HSE06 on r2SCAN geometries run on amorphous In-Zn oxide (In:Zn = 1:5), Zn atom (bonded to 4 O; 3.33 Å from the defect) at an O vacancy holding one H (charge +1; as H on metal; the missing O was bonded to 2 In and 1 Zn; nearest metals Zn at 2.0 Å, In at 2.1 Å, In at 2.5 Å, Zn at 2.8 Å and Zn at 3.2 Å) (remark: such values missed their lab check; a learned potential made the glass) finished: C_Q(⁶⁷Zn) = 17.5 MHz
HSE06 on r2SCAN geometries run on amorphous Ga-Zn-O with Ga:Zn = 1:2, Zn atom (bonded to 4 O; 3.86 Å from the defect) at interstitial H (charge +1; as a hydroxyl; nearest metals Zn at 2.4 Å, Ga at 2.4 Å, Zn at 2.5 Å, Zn at 2.7 Å and Ga at 2.9 Å) (remark: such values missed their lab check; a learned potential made the glass; the sign means little, as η is near 1) finished: C_Q(⁶⁷Zn) = 18.3 MHz
DFT (r2SCAN) run on amorphous Ga-Zn oxide (Ga:Zn = 1:1), Zn atom (bonded to 4 O; 2.35 Å from the defect) at interstitial H (charge +1; as a hydroxyl; nearest metals Ga at 2.3 Å, Ga at 2.3 Å, Zn at 2.4 Å, Ga at 2.7 Å and Zn at 3.0 Å) (remark: such values missed their lab check; a learned potential made the glass; includes a lasting rearrangement of the glass; the sign means little, as η is near 1) finished: C_Q(⁶⁷Zn) = 13.8 MHz, quadrupolar asymmetry parameter ηQ = 0.96
DFT (r2SCAN) run on amorphous Ga-Zn-O with Ga:Zn = 1:5, Zn atom (bonded to 4 O; 2.95 Å from the defect) at interstitial H (charge +1; as a hydroxyl; nearest metals Zn at 2.5 Å, Zn at 2.5 Å, Zn at 2.6 Å, Zn at 2.8 Å and Zn at 2.9 Å) (remark: such values missed their lab check; a learned potential made the glass; includes a lasting rearrangement of the glass) finished: C_Q(⁶⁷Zn) = 32.8 MHz, quadrupolar asymmetry parameter ηQ = 0.24